DFT results

LDA run on Ge3C (P3m1), -0.8% uniaxial strain along [11-20] finished: density of electronic states g(E) within roughly 0.2 eV on either side of the Fermi level = 0.132 states/eV per atom
HSEsol run on sodium gallium selenide (NaGaSe2) (I-42d) finished: calculated E_gap = 2.70 eV
GGA-PBE run on Mg6CuSn (Amm2) finished: a = 4.960 angstrom, unit-cell parameter b = 6.173 angstrom, unit-cell edge length c = 11.13 angstrom, crystallographic density Dx = 3.198 g/cc, avg. NN distance rNN = 2.929 angstrom, shortest bond length from Cu to its first coordination sphere = 2.787 angstrom
HSE06@PBE run on tungsten selenide (WSe2), atomically thin sheet, +2% biaxial strain in its plane finished: electron affinity = 3.54 eV
vdW-DF-C09 run on ordered Zr0.5Ti0.5Ge (Cmmm) finished: density of electronic states g(E) within roughly 0.2 eV on either side of the Fermi level = 0.454 states/eV per atom, mean carrier speed at the Fermi energy = 3.457 10⁵ m/s
PET-OMat-S (machine-learned potential) run on ordered PbS0.5Se0.25Te0.25 (Cmmm), +1% uniaxial strain along [010] finished: energy difference ΔE with respect to the unstrained lattice = 0.926 meV/atom, axial stress under uniaxial loading (tensile positive) = 0.990 GPa
PW91 run on PtNi3GeSi3 (Pm) (remark: doubtful: it includes the strain energy of another functional's geometry) finished: enthalpy of formation = -0.47 eV per atom
r²SCAN run on β-MnO2 (P42/mnm), -1% biaxial strain in the (001) plane finished: net magnetic moment μ = 0.00 μ_B/atom
GGA-PBEsol run on indium gallium nitride (In3Ga4N7) (R3m) finished: atomic volume = 13.1 Å³ per atom
GGA-PBE run on SnO2 (P6222) finished: calculated minimum vertical band gap = 1.573 eV [observed: SnO2 (P42/mnm): band gap 3.62 eV (300 K)]
PBE+U run on Li2Fe4OF8 (Cc) finished: maximum atom-resolved spin moment = 3.770 Bohr magnetons
GW (G0W0 from PBE) run on InGaAlP3 (P3m1) finished: calculated minimum vertical band gap = 1.832 eV
rev-vdW-DF2 run on SnReSe4 (P-6m2), +1.2% shear strain between [11-20] and [1-100] finished: density of electronic states g(E) within roughly 0.2 eV on either side of the Fermi level = 0.569 states/eV per atom, energy difference ΔE with respect to the unstrained lattice = 0.169 meV/atom, shear stress = 0.221 GPa
MACE-MPA-0 (machine-learned potential) run on WTiSi2 (Pmc21) (remark: doubtful: it relaxed to a cell whose proportions differ from the given one's by over 8%) finished: lowest optical phonon frequency at Γ (imaginary shown as negative) = 83.70 cm^-1
GGA-PBE run on wurtzite InN (P63mc) finished: bulk modulus B = 121 GPa [observed: bulk modulus 139 GPa (wurtzite, from measured elastic constants)]
r²SCAN run on titanium tantalum aluminum carbide (TiTaAlC) (P6_3mc) (remark: doubtful) finished: configurational energy relative to the ordered P-3m1 structure containing 0% unlike pairs = -32.56 meV/atom
r²SCAN run on Co-Al compound CoAl (R-3m), spins ferromagnetic finished: density of electronic states g(E) within roughly 0.4 eV on either side of the Fermi level = 0.671 states/eV per atom, spin polarization P close to the Fermi level = -51.78 %, maximum atom-resolved spin moment = 1.261 Bohr magnetons
PBE0@PBE run on ordered Cs0.5Li0.5NbS3 (R32) (remark: doubtful: the gap is so narrow that the bands may be crossed or inverted) finished: calculated minimum vertical band gap = 0.030 eV
r²SCAN run on indium fluoride (InF3) (Pm-3m), -3.6% biaxial strain in the (001) plane, other dimensions held finished: energy difference ΔE with respect to the unstrained lattice = 46.28 meV/atom, direction-averaged in-plane stress σip (positive for tension) = -12.06 GPa
GGA-PBEsol run on Mn-Fe-Pt-Ni compound MnFePtNi9 (P4mm) finished: net magnetic moment μ = 0.99 μ_B/atom
PBE0@PBE run on SnCdO2 (Cm) finished: calculated E_gap = 1.87 eV
GGA-PBE run on Ti-Nb-Cu compound TiNbCu2 (Pmm2), at 4 GPa finished: density of electronic states g(E) within roughly 0.2 eV on either side of the Fermi level = 0.715 states/eV per atom, mean carrier speed at the Fermi energy = 3.856 10⁵ m/s
HSE run on BiSbSTe2, atomically thin sheet finished: calculated minimum vertical band gap = 1.849 eV
GGA-PBE run on Ho2SmLa2Co15 (P4/mmm) (remark: 4f levels left out) finished: calculated band gap on the k-point mesh, which may exceed the true gap (0 if below 0.1 eV) = 0.00 eV